Simulation summary

[rev-vdW-DF2] monoclinic Bi₂Sb₂SeTe₅ (No. 12): ΔH_f = -0.20 eV atom⁻¹
[vdW-DF-cx] rhombohedral Zr₂W₂C₃ (No. 166) (remark: doubtful: it includes the strain energy of another functional's geometry): ΔH_f = -0.58 eV atom⁻¹
[optB88-vdW] Zr3S5Te (P3m1): ΔH_f = -1.70 eV atom⁻¹
[rSCAN] cubic KRbSe (No. 216): ΔH_f = -1.23 eV atom⁻¹